Calculated properties

When Ni2Pd5 (I4/mmm) is calculated with DFT (r2SCAN), the total magnetic moment per atom is 0.46 Bohr magnetons per atom.
When Te on the Cu site (site 1 of 2) in kesterite-type Cu2Se4SnZn (substituted fraction x = 1/8) is calculated with DFT-PBEsol, the substitutional energy is 2.02 eV.
When a (110)-oriented β-As2Co2O7 surface (14.9 Å thin film) is calculated with HISS, the calculated bandgap energy is 4.96 eV.
We ran DFT-PBEsol on CNb4O8Sr2Ta (C2) (well-separated dopants) and found that its near-Fermi-level density of states (DOS, window half-width ≈ 0.4 eV) is 0.202 states/eV per atom.